DFT results

harmonic transition-state theory on rev-vdW-DF2 predicts that the reaction cod* → cyclo[CCH2CH2CHCHCH2CH2CH]* + H* on Rh(211) (cod: 1,5-cyclooctadiene) (remark: this method missed its lab check on barriers) has a log10(kf/s⁻¹) at 200 °C of 9.7, a log10(kf/s⁻¹) at 300 °C of 10.2, a log10(kf/s⁻¹) at 400 °C of 10.6, a log₁₀(k_−1/s⁻¹), reverse step, per site with θ = 1 for each reacting adsorbate, T = 300 °C of 6.9 and a log10 of the fraction of gas-phase collisions with the surface that lead to reaction at 300 °C of 0.0.
DD-RSH-CAM gives an interstitial Si atom (Si_i) in sapphire (alumina) (remark: a lower state may be missing; the host's gap may be too wide; this method missed its lab check) a (2+/0) level relative to the valence band maximum of 7.26 eV, a (2+/0) level's depth below the conduction band minimum of 2.72 eV, a (0/2−) level relative to the valence band maximum of 8.45 eV, a (0/2−) level's depth below the conduction band minimum of 1.53 eV, a (2−/4−) level relative to the valence band maximum of 8.81 eV and a (2−/4−) level's depth below the conduction band minimum of 1.17 eV.